Formula  Space group  System  Method  (001) out-of-plane strain [%]
Mn5CdSe  P4/mmm  +1.6% biaxial strain in the (001) plane  PBEsol  -1.670
CuF2  P42/mnm  +1.2% biaxial strain in the (001) plane  PBEsol  -1.259
InAlSb2  P-4m2, #115  -1.5% biaxial strain in the (001) plane  PBE  1.456
ZrNbCN  P4mm, #99  +1.5% biaxial strain in the (001) plane  PBE  -0.498
NiSi2  I4/mcm  +2.4% biaxial strain in the (001) plane  PBEsol  -1.294
LaFe2P2  I4/mmm  +1.6% biaxial strain in the (001) plane  PBE  -2.260
Mg2CdZnS4  I-42m, #121  +1.2% biaxial strain in the (001) plane  PBE  -1.676
Pb3ZrTi2O9  Pmm2  +1.6% biaxial strain in the (001) plane  PBE  -4.526